| Formula | Symmetry | Theory | Wavenumber of the most intense infrared band [cm⁻¹] | Highest infrared intensity among the vibrational modes [km/mol] | ΣI_IR [km/mol] | Highest LO frequency of the IR-active modes [cm⁻¹] |
|---|---|---|---|---|---|---|
| gadolinium oxytelluride | I4/mmm | r2SCAN and PBEsol | 342 | 2683 | 4183 | 527 |